compound & symmetry & case & theory & result \\
\hline
Ag2Li2Ta3NbO12 & R3 & on the lattice of Na2Li2Ta3NbO12 & GGA-PBEsol & nearest-neighbor distance averaged over all atoms 1.986 Å; average of the 6 shortest interatomic distances from the Ag site 2.507 Å \\
Ba3Zr2SnO9 & P4/mmm, tetragonal & at 4 GPa & rigid-ion Morse (force field) & atomic volume 14 Å³ per atom \\
Hf2ZrTiO8 & Cmm2, orthorhombic & ε = -3% along [100], all other strain components zero & GGA-PBE & harmonic mean of the directional hole effective masses 1.983 m_0; σ (uniaxial, tension positive) -13.98 GPa \\
GaN5O14 & I-4, tetragonal & at 1.5 GPa & r²SCAN+D3(BJ) & (V − V0)/V0 -7.875 % \\